Task: estimate the HSE06 result for PaS₂I (Pmmn).
Answer: computed direct band gap 1.72 eV, computed electronic band gap Eg with SOC included 1.29 eV and computed spin-orbit-corrected direct band-gap energy 1.36 eV

Q: What does r²SCAN give for Sc₂Te₂S₂O₁₃ (P1̄)?
A: The computed direct band gap is 4.24 eV and the computed electronic band gap Eg with SOC included is 4.16 eV.

Q: What does HSE06 give for NaPu(PO₄)₂ (C2/m)?
A: The computed direct band gap is 2.03 eV.

Q: What does HSE06 give for Cs₂ReCl₅F (I4mm)?
A: The computed direct band gap is 3.10 eV.

Task: estimate the HSE06 result for VNCl₄ (P1̄).
Answer: computed direct band gap 2.72 eV and computed electronic band gap Eg with SOC included 2.62 eV

Q: What does HSE06 give for Ca₂CuAuP₂ (P6̄m2)?
A: The computed direct band gap is 0.35 eV and the computed electronic band gap Eg with SOC included is 0.00 eV.

Task: estimate the r2SCAN+rVV10 result for SnS₂ (tin(IV) sulfide) (R3̄m).
Answer: computed direct band gap 1.95 eV and computed electronic band gap Eg with SOC included 1.59 eV
In the lab, SnS2 (CdI2 type, P-3m1) shows a smallest direct gap of 2.88 eV (single crystal, forbidden direct transitions, optical absorption). In the lab, SnS2 (P-3m1) shows a band gap of 2.2 eV (n-type).

Q: What does HSE06 give for MgAuO₂ (Cmmm)?
A: The computed direct band gap is 0.61 eV, the computed electronic band gap Eg with SOC included is 0.38 eV and the computed spin-orbit-corrected direct band-gap energy is 0.61 eV.

Q: What does HSE06 give for CsTmMnCl₆ (P312) (remark: 4f levels left out)?
A: The computed direct band gap is 5.65 eV.

Q: What does r2SCAN+rVV10 give for CaSb₂S₄ (C2)?
A: The computed direct band gap is 1.69 eV and the computed electronic band gap Eg with SOC included is 1.66 eV.

Task: estimate the HSE06 result for Rb₂NaU₂O₇ (Cmcm).
Answer: computed direct band gap 2.79 eV

Q: What does HSE06 give for ErTmW₂N₆ (C2/c) (remark: 4f levels left out)?
A: The computed direct band gap is 3.46 eV, the computed electronic band gap Eg with SOC included is 3.27 eV and the computed spin-orbit-corrected direct band-gap energy is 3.42 eV.

Q: What does HSE06 give for Na₄LiBr₅ (C2/m)?
A: The computed direct band gap is 5.58 eV, the computed electronic band gap Eg with SOC included is 5.40 eV and the computed spin-orbit-corrected direct band-gap energy is 5.40 eV.

Task: estimate the HSE06 result for KNiH9C2O10 (P-1).
Answer: computed direct band gap 6.34 eV

Q: What does HSE06 give for TlCaVS₄ (P2₁/m)?
A: The computed direct band gap is 2.31 eV, the computed electronic band gap Eg with SOC included is 2.27 eV and the computed spin-orbit-corrected direct band-gap energy is 2.31 eV.

Task: estimate the r2SCAN+rVV10 result for C₁₆H₁₁FO₄ (P1̄).
Answer: computed direct band gap 2.05 eV

Task: estimate the HSE06 result for TlNpSe₂F (P2₁/m).
Answer: computed direct band gap 2.11 eV

Q: What does r2SCAN+rVV10 give for FrTiSe₂ (C2/c)?
A: The computed direct band gap is 1.02 eV and the computed electronic band gap Eg with SOC included is 0.90 eV.

Task: estimate the HSE06 result for LaMnSbO (P4/nmm).
Answer: computed direct band gap 1.46 eV and computed electronic band gap Eg with SOC included 1.14 eV

Q: What does HSE06 give for KCoUSe₃ (Cmcm)?
A: The computed direct band gap is 1.72 eV.

Q: What does HSE06 give for CuRuO4 (Pnc2)?
A: The computed direct band gap is 1.20 eV.

Q: What does r2SCAN+rVV10 give for BaYCuSe₃ (Cmcm)?
A: The computed direct band gap is 1.44 eV.

Task: estimate the HSE06 result for C₁₈H₂₁O₆P (P1).
Answer: computed direct band gap 5.01 eV and computed electronic band gap Eg with SOC included 4.99 eV

Task: estimate the HSE06 result for C₁₇H₁₆ClN₃O₂ (P1̄).
Answer: computed direct band gap 2.86 eV and computed electronic band gap Eg with SOC included 2.83 eV